When TiCo in Pm-3m, cubic ((001) biaxial strain, ε = -0.75%) is calculated with DFT-LDA, the density of states within about 0.2 eV of the Fermi level is 1.370 states/eV per atom, the mean Fermi velocity is 3.137 10⁵ m/s and the largest spin moment on one atom is 0.000 μB.
When ordered PbTe0.5S0.5 in P4/mmm, tetragonal is calculated with LDA+SOC (remark: doubtful), the density of states within about 0.2 eV of the Fermi level is 0.424 states/eV per atom and the mean Fermi velocity is 5.525 10⁵ m/s.
We ran GGA-PBE on MoReTe4 in P-6m2, hexagonal (external pressure of 3 GPa) and found that its density of states within about 0.2 eV of the Fermi level is 0.583 states/eV per atom.
When MgLaHg2 in Fm-3m, cubic (uniaxial strain ε = -1% along [110]) is calculated with GGA-PBE, the density of states within about 0.2 eV of the Fermi level is 0.496 states/eV per atom, the mean Fermi velocity is 7.129 10⁵ m/s, the energy relative to the unstrained cell is 0.397 meV/atom and the uniaxial stress, positive in tension is -0.495 GPa.
We ran GGA-PBEsol on ordered Ta0.5Nb0.5N in Pmm2, orthorhombic ((001) biaxial strain, ε = +3%) and found that its density of states within about 0.2 eV of the Fermi level is 0.052 states/eV per atom, its energy relative to the unstrained cell is 44.05 meV/atom and its mean in-plane stress, positive in tension is 21.20 GPa.
When a freestanding sheet of ordered ZrSnS0.5Se3.5 (+2.4% in-plane uniaxial strain perpendicular to the shortest lattice vector, other dimensions fixed) is calculated with WC, the density of states within about 0.2 eV of the Fermi level is 0.195 states/eV per atom.
We ran DFT-LDA on AuIn3 in C2/m, monoclinic and found that its density of states within about 0.2 eV of the Fermi level is 0.416 states/eV per atom.
When CdTiCo6C2 in P4/mmm, tetragonal is calculated with GGA-PBE (remark: doubtful), the density of states within about 0.2 eV of the Fermi level is 0.522 states/eV per atom.
We ran GGA-PBE on TaW2 in Fmmm (+1.2% uniaxial strain along [001]) and found that its density of states within about 0.2 eV of the Fermi level is 0.446 states/eV per atom and its mean Fermi velocity is 7.739 10⁵ m/s.
We ran WC on Sr2HfRuO6 in I4/m and found that its density of states within about 0.2 eV of the Fermi level is 0.269 states/eV per atom, its spin polarisation near the Fermi level is -93.70 % and its largest spin moment on one atom is 1.300 μB.
When La2PtGeO6 in R-3 is calculated with r²SCAN+rVV10, the density of states within about 0.2 eV of the Fermi level is 0.441 states/eV per atom.
We ran rSCAN on fluorite-type CoSi2 in Fm-3m, cubic ((111) biaxial strain, ε = -0.5%) and found that its density of states within about 0.2 eV of the Fermi level is 0.319 states/eV per atom and its mean Fermi velocity is 8.018 10⁵ m/s.
We ran GGA-PBE on ordered IrGe0.25Si0.75 in Pm, monoclinic and found that its density of states within about 0.2 eV of the Fermi level is 0.480 states/eV per atom.
When rutile NbO2 is calculated with DFT-LDA, the density of states within about 0.2 eV of the Fermi level is 0.520 states/eV per atom.
When ZnSiSb2 in R3m, rhombohedral is calculated with r²SCAN+rVV10, the density of states within about 0.2 eV of the Fermi level is 0.171 states/eV per atom and the mean Fermi velocity is 4.962 10⁵ m/s.
We ran DFT-LDA on TiVO4 in I-4m2 and found that its density of states within about 0.2 eV of the Fermi level is 0.561 states/eV per atom, its spin polarisation near the Fermi level is 86.81 % and its largest spin moment on one atom is 0.691 μB.
When tetragonal Mo2B in I4/mcm, tetragonal is calculated with DFT-LDA, the density of states within about 0.2 eV of the Fermi level is 0.686 states/eV per atom.
When Pt2PdNiSi4 in Pm, monoclinic ((010) biaxial strain, ε = -0.5%) is calculated with DFT-LDA, the density of states within about 0.2 eV of the Fermi level is 0.258 states/eV per atom, the energy relative to the unstrained cell is 0.508 meV/atom and the mean in-plane stress, positive in tension is -1.288 GPa.
When Ir2PtNiSi4 in Pm, monoclinic ((100) biaxial strain, ε = -0.8%) is calculated with GGA-PBE, the density of states within about 0.2 eV of the Fermi level is 0.229 states/eV per atom and the mean in-plane stress, positive in tension is -2.679 GPa.
We ran PBE+D3(BJ) on FeNbS4 in P-6m2 and found that its density of states within about 0.2 eV of the Fermi level is 0.671 states/eV per atom, its spin polarisation near the Fermi level is -15.60 % and its largest spin moment on one atom is 1.503 μB.
We ran optB88-vdW on ZrRh in Pm-3m (remark: doubtful) and found that its density of states within about 0.2 eV of the Fermi level is 1.063 states/eV per atom and its mean Fermi velocity is 4.739 10⁵ m/s.
We ran rev-vdW-DF2 on Mn2Sb2O5 in P-3m1, trigonal (external pressure of 4.5 GPa) (remark: doubtful: the average over energy may be far from the value at the Fermi level itself, and can even change the other way) and found that its density of states within about 0.2 eV of the Fermi level is 0.148 states/eV per atom and its spin polarisation near the Fermi level is 51.34 %.
We ran GGA-PBE on MnFe2 in P-3m1, trigonal ((0001) biaxial strain, ε = -3%) and found that its density of states within about 0.2 eV of the Fermi level is 1.510 states/eV per atom, its mean Fermi velocity is 3.155 10⁵ m/s, its energy relative to the unstrained cell is 40.57 meV/atom and its mean in-plane stress, positive in tension is -23.26 GPa.
When ordered Zr0.5Ti0.5H in Pmmm, orthorhombic (uniaxial strain ε = +3% along [010]) is calculated with RPBE, the density of states within about 0.2 eV of the Fermi level is 0.633 states/eV per atom, the mean Fermi velocity is 2.653 10⁵ m/s, the energy relative to the unstrained cell is 3.947 meV/atom and the uniaxial stress, positive in tension is 3.245 GPa.
We ran GGA-PBE on LiNbO3-type MnSnO3 ((0001) biaxial strain, ε = -4.5%) (remark: doubtful) and found that its density of states within about 0.2 eV of the Fermi level is 0.135 states/eV per atom.
We ran vdW-DF on Sn2Si3CGe4 in R3m and found that its density of states within about 0.2 eV of the Fermi level is 0.111 states/eV per atom.
We ran RPBE on WMoO5 in I4mm, tetragonal and found that its density of states within about 0.2 eV of the Fermi level is 0.394 states/eV per atom.
When SiCoGe in P-62m, hexagonal is calculated with GGA-PBE, the density of states within about 0.2 eV of the Fermi level is 0.710 states/eV per atom.
We ran PBE+SOC on Mo2W3 in C2/m (on the lattice of Nb2W3) and found that its density of states within about 0.2 eV of the Fermi level is 0.512 states/eV per atom.
When a freestanding sheet of HfTaSSe3 is calculated with r²SCAN, the density of states within about 0.2 eV of the Fermi level is 0.344 states/eV per atom.
When TaNbS5 in I4mm, tetragonal is calculated with DFT-LDA, the density of states within about 0.2 eV of the Fermi level is 0.439 states/eV per atom.
We ran GGA-PBE on HfWO5 in Pm, monoclinic ((010) biaxial strain, ε = -3%) (remark: doubtful) and found that its density of states within about 0.2 eV of the Fermi level is 0.064 states/eV per atom.